Computed values

CaO8Ti2W (C2/m), (100) surface plane, 10.5 Å film
functional: DFT-LDA
remark: doubtful: it includes the strain energy of another functional's geometry
surface formation energy: 0.8 J m⁻²

PbSSnTe (Cm), (010) surface plane, 8.6 Å film
functional: r²SCAN+rVV10
surface formation energy: 0.4 J m⁻²

BaLaPd2Sb2 (P-3m1), (11-20) surface, 9.1 Å film
functional: DFT (r2SCAN)
surface formation energy: 0.9 J m⁻²

Cl4ErNa (P2/c), (001) surface plane, 10.2 Å film
functional: DFT (PBEsol)
surface formation energy: 0.3 J m⁻²

AuCaSb (P63mc), (10-10) surface plane, 8.1 Å film
functional: DFT (r2SCAN)
surface formation energy: 0.8 J m⁻²

In3La5 (I4/mcm), (100) surface plane, 12.7 Å film
functional: PET-OMat-S (machine-learned potential)
surface formation energy: 0.8 J m⁻²

PdCu3 (I4/mmm), (100) surface, 9.2 Å film
functional: PET-OMat-S (machine-learned potential)
surface formation energy: 1.6 J m⁻²

AlCoRh2 (Fm-3m), (110) surface plane, 8.3 Å film
functional: hybrid DFT (HSE06)
remark: doubtful: it includes the strain energy of another functional's geometry
surface formation energy: 2.0 J m⁻²

MnRu2Sn (Fm-3m), (110) surface plane, 4.3 Å film
functional: r²SCAN+rVV10
remark: not the ground state; doubtful
surface formation energy: 2.1 J m⁻²

CoSnTi (Pnma), (010) surface plane, 8.1 Å film
functional: optPBE-vdW
remark: doubtful: it includes the strain energy of another functional's geometry
surface formation energy: 1.7 J m⁻²

CuRh (I41/amd), (110) surface plane, 11.7 Å film
functional: DFT-LDA
remark: doubtful: it includes the strain energy of another functional's geometry
surface formation energy: 2.8 J m⁻²

Pb3Se4Sn (P4/mmm), (110) surface plane, 12.1 Å film
functional: DFT (r2SCAN)
surface formation energy: 0.1 J m⁻²

TiNiSi (P-62m), (10-10) surface, 5.2 Å film
functional: HISS
remark: doubtful: it includes the strain energy of another functional's geometry
surface formation energy: 2.9 J m⁻²

Al5P2Sb3 (Imm2), (100) surface plane, 8.3 Å film
functional: hybrid DFT (HSE06)
surface formation energy: 0.7 J m⁻²

AuIn2Sn2Sb (R-3m), (11-20) surface, 8.1 Å film
functional: hybrid DFT (HSE06)
remark: doubtful: it includes the strain energy of another functional's geometry
surface formation energy: 0.4 J m⁻²

AgBiIn (Immm), (001) surface plane, 11.7 Å film
functional: PET-OMAD-S (machine-learned potential)
surface formation energy: 0.7 J m⁻²